First-principles data

Formula; Functional; Remark; Thermochemical threshold at 0 K [eV]
gas-phase dissociative ionization e⁻ + Ta(NtBu)Cl3 → TaCl3⁺ + NtBu + 2 e⁻; r2SCAN-D4//ωB97X-D3(BJ); not checked against measurements; 13.62
the gas-phase dissociative electron attachment e⁻ + InCl2(OCH2CF3) → InCl(OCH2CF3) + Cl⁻; PBE0-D3(BJ)//ωB97X-D3(BJ); not checked against measurements; 0.14